formula, symmetry, system, theory, remark, formation energy [eV per atom]
BiVC2, P63mc, "sheet, 1 layer", LDA, doubtful: it includes the strain energy of another functional's geometry, 1.11
MgP2Si, R-3m, -, PBE, -, -0.22
Hf3N6OS2Zr3, Cm, -, MACE-MPA-0+D3(BJ) (machine-learned potential), -, -1.88
Al3NiPd2Y3, P-6, -, MACE-MPA-0 (machine-learned potential), -, -0.78
Ga2InSb3Te9, -, isolated sheet, PET-OMat-S (machine-learned potential), -, -0.16
As3GaIn2, Imm2, -, PET-OMat-S (machine-learned potential), -, -0.26
Ge4SSeTe2, Pm, -, r²SCAN, doubtful: it includes the strain energy of another functional's geometry, -0.08
Ga4As3P, P-43m, -, LAK, -, -0.50
Pb3SSe2SnTe, Pmmm, -, PET-OMat-S (machine-learned potential), -, -0.48
Ge2HfSi2Ti, F222, -, r2SCAN+SOC, doubtful: it includes the strain energy of another functional's geometry, -0.41
Sn3Sr, Pm-3m, -, WC, -, -0.51
NbScSi4, Amm2, -, PBE, -, -0.50
VPBr, P63mc, -, PBE+D3(BJ), -, -0.43
Co2S6Ta9, P-62m, -, PBE, -, -0.75
B3Co2Hf3Ru, Amm2, -, SevenNet-0 (machine-learned potential), -, -0.70
As2CaCoNi, I-4m2, -, PBEsol, -, -0.66